compound & case & theory & remark & reaction energy (from the separated reactants to the adsorbed products) [eV] \\
\hline
amorphous HfO2 with 6.7 OH/nm² & reaction O-[C3H7Cl2Si]* + HfCl4 → O-HfCl3* + [C3H7Cl2Si]Cl* at a full inhibitor layer of trichloro(propyl)silane (bound by Si(nPr)Cl3 + H* → SiC3H7Cl2* + HCl; 2.5 per nm²), less one molecule per cell,, 1.19 nm² cell & HSE06-D3(BJ)//r2SCAN+rVV10 & not checked against measurements; one patch of a glass that a learned potential made & -0.75 \\